Calculated properties

## a regular Si-Si bond with added 2 F near the interface of SiO2 on Si0.75Ge0.25(001) strained to Si, 1.5 Å into the Si0.75Ge0.25 from interface 1
TASK results
remark: one site in one model; shallow levels aren't counted; includes a wider rearrangement of the stack; its depth differs with its charge
stable charge state q for E_F anywhere in the Si0.75Ge0.25 band gap: 0.00 e